First-principles data

Task: estimate the revPBE+D3 result for the zirconium chloride ZrCl3 (#193).
Answer: Zr spin magnetic moment ms 0.00 μB